PET-OMat-S (machine-learned potential) gives the (11-20) surface of WTiSiC3 (space group P3m1) (7.9 Å film) a surface energy γ of 1.76 J/m^2.
r2SCAN+rVV10 gives CrAl8 intermetallic (space group I4/mmm) a volume per atom of 15.5 A^3/atom.
v2-sregTM predicts that Rh3NiAl4 intermetallic (space group P4/mmm) has an average DOS within approximately ±0.4 eV of the Fermi level of 0.368 states/eV per atom.
WC predicts that Zn substituting for Pd (site 2 of 5) in NbPd12Al3 (space group P4/mmm) (8.33% Zn) has an average DOS within approximately ±0.4 eV of the Fermi level of 0.241 states/eV per atom.
r2SCAN meta-GGA predicts that Ti2MoMn3 intermetallic (space group P4/mmm) has an average DOS within approximately ±0.2 eV of the Fermi level of 0.461 states/eV per atom, a spin polarization ratio near the Fermi energy of -36.18 %, a G_VRH of 101.5 GPa, a modulus of elasticity (Hill average) of 258.8 GPa, an elastic stiffness constant C11 of 396.2 GPa and an elastic stiffness constant C12 of 110.6 GPa.
MACE-MPA-0 (machine-learned potential) gives HfZrGa2 intermetallic (space group I-4m2) a G_VRH of 61.55 GPa, a modulus of elasticity (Hill average) of 154.5 GPa, an elastic stiffness constant C11 of 161.7 GPa, an elastic stiffness constant C12 of 90.09 GPa, an elastic stiffness constant C13 of 57.83 GPa and an elastic stiffness constant C33 of 214.0 GPa.
GAM predicts that TiV5W2 intermetallic (space group I4/mmm) has an average DOS within approximately ±0.4 eV of the Fermi level of 1.420 states/eV per atom.
r2SCAN meta-GGA gives a substitutional titanium impurity at the scandium site (next to 2 Cu and 10 Si) in Sc2CuSi3 (scandium copper silicide) (space group Fmmm) (1 out of 12) a lattice parameter a of 7.396 Å, a unit cell dimension b of 7.791 Å, a lattice parameter c of 13.53 Å, a doped-site bond distance d_avg, averaged over the 12 nearest neighbours of 2.895 Å and a ΔV/V (per-atom volumes) of -1.145 %.
AM05 gives a substitutional antimony impurity at the germanium site in Au3Cu2Ge (gold copper germanide) (space group P4/mmm) (1 out of 4) (remark: doubtful) an average DOS within approximately ±0.4 eV of the Fermi level of 0.343 states/eV per atom.
r2SCAN meta-GGA gives a neutral vacancy on the sulfur sublattice (site 1 of 5) in Pb3Zn2S5 (lead zinc sulfide) (space group Cm) (periodic cell with 30 atoms) a calculated maximum bandgap in the neighbourhood of the Fermi energy of 0.999 eV and a calculated E_gap (HOMO-LUMO) of 0.000 eV.
DFT (PBEsol) predicts that a neutral vacancy on the selenium sublattice (site 2 of 2) in MgSe2Te4Zn5 (space group P3m1) (periodic cell with 36 atoms) has a calculated maximum bandgap in the neighbourhood of the Fermi energy of 1.024 eV and a calculated E_gap (HOMO-LUMO) of 1.024 eV.
TM gives BaZrO3 (barium zirconium oxide) (space group R-3) a harmonic mean of the directional hole effective masses of 2.962 mₑ.
PET-OMat-S (machine-learned potential) gives Nb2VIr5 (space group Amm2) a transverse sound velocity vt of the polycrystalline aggregate of 2.874 km s⁻¹ and a θD^el of 385.6 K.
SCAN+rVV10 predicts that a substitutional molybdenum impurity at the manganese site (site 1 of 2) in MgMn5O8 (magnesium manganese oxide) (space group I-4m2) (1 out of 10) (remark: not the ground state) has a calculated E_gap (HOMO-LUMO) of 0.000 eV.
HSE06 hybrid DFT gives the (001) surface of VMo2 (space group I4/mmm) (13.8 Å film) (remark: doubtful: it includes the strain energy of another functional's geometry) a surface energy γ of 4.04 J/m^2.
r2SCAN+SOC gives Cl2IRbSn (space group P-1) (remark: doubtful: it includes the strain energy of another functional's geometry) a formation energy per atom of -1.46 eV atom⁻¹.
HSE06+D3(BJ) gives Pt2SSe3 (space group P-3m1) (remark: doubtful: it includes the strain energy of another functional's geometry) a formation energy per atom of -0.46 eV atom⁻¹.
r2SCAN+D3(BJ)-ATM gives a neutral P vacancy (site 1 of 4) in InAl2P3 (space group R3) (48-atom cell) a net spin magnetic moment per cell of 1 μ_B and a maximum site-projected spin moment of 0.092 μ_B.
DFT (PBEsol) predicts that AlCTa2 MAX phase (space group P63/mmc) has a formation energy per atom of -0.59 eV atom⁻¹.
r2SCAN meta-GGA gives BaGe2 (barium germanide) (space group P4332) a formation energy per atom of -0.58 eV atom⁻¹.
r2SCAN+rVV10+SOC predicts that a substitutional iridium impurity at the platinum site in TiWCoPt intermetallic (space group Pmmm) (1 out of 8) has a substitutional energy of 0.20 eV.
r2SCAN meta-GGA gives a 2D form of At4MgSn a lattice parameter a of 4.433 Å, a unit cell dimension b of 7.865 Å and a height difference Δz between the highest and lowest atoms of 3.721 Å.
PET-MAD-S 1.6 (machine-learned potential) predicts that Sn4Pb3GeSe2Te6 (space group Pm) has a volume per atom of 32.3 A^3/atom.
r2SCAN meta-GGA gives a substitutional nickel impurity at the mercury site in coloradoite (HgTe) (1 out of 16) a net spin magnetic moment per cell of 1.961 μ_B and a maximum site-projected spin moment of 1.057 μ_B.
vdW-DF2 gives Sn substituting for In (next to 3 Ag, 12 Cu and 1 In) in AgCu8In3 (space group P3m1) (1 in 9) an average DOS within approximately ±0.4 eV of the Fermi level of 0.300 states/eV per atom.
r2SCAN meta-GGA predicts that WCrO4 (space group Cmmm) (remark: not the ground state) has a total magnetic moment per atom of 0.54 μB/atom.
DFT (PBEsol) predicts that Sr2MgIn7 intermetallic (space group P-4m2) has an average DOS within approximately ±0.4 eV of the Fermi level of 0.327 states/eV per atom.
HSE06@PBE predicts that KLaZr2O6 (space group I-42m) has a calculated band-gap energy of 5.64 eV.
DFT (PBEsol) predicts that a (110) thin film of MgZrAg intermetallic (about 12 Å thick, orientation given in the ordered crystal's axes, with copper in place of the outermost silver) has a total magnetic moment per atom of 0.05 μB/atom.
DFT (PBEsol) gives a neutral Ni vacancy (4-fold site) in AgNi5Te8 (space group I-4m2) (28-atom cell, from the pure elements) an energy of formation of 0.29 eV.
MACE-MPA-0+D3(BJ) (machine-learned potential) gives neutral zirconium on the hafnium site in HfS4Se2Zr2 (space group P-3m1) (vs. pure elements, 63 atoms/cell) an energy of formation of 0.17 eV.
AM05 predicts that a substitutional thallium impurity at the tin site in SnGaF5 (tin gallium fluoride) (space group C2/c) (1 out of 4) (remark: doubtful: it includes the strain energy of another functional's geometry) has a substitutional energy of 1.53 eV.